Simulation summary

formula; case; theory; remark; result
amorphous Al2O3 on β-Ga2O3(-201); "O atom (bonded to 3 Al at 1.77 to 1.92 Å; 3.2 Å from the defect's centre; 3.2 Å into the amorphous Al2O3 from the interface) at an O vacancy with added H (charge +1; 0.9 Å into the amorphous Al2O3 from the interface) in a stack"; HSE06 ΔSCF; "atoms' shifts narrowly missed their lab check; one small model of the interface; the glass has partly ordered"; EB(O 1s, with defect) − EB(O 1s, same atom without defect) 0.65 eV
a-InGaO (In:Ga = 1:2); "O atom (of a hydroxyl; neighbours Ga at 1.95 Å (which has 5 O), In at 2.21 Å (5 O); H at 0.985 Å; 0.98 Å from the defect) at interstitial H (charge -1; as a hydroxyl; nearest metals Ga at 2.4 Å, Ga at 2.6 Å, In at 2.6 Å, Ga at 2.7 Å and In at 3.0 Å)"; r2SCAN ΔSCF; "a learned potential made the glass; metals trap two of the electrons, and in HSE06 such forms are almost never as stable as charge +1; without the cell's charged background, about 0.2 eV higher per unit of positive charge"; XPS chemical shift ΔEb of the O 1s level relative to its mean in the defect-free film 0.67 eV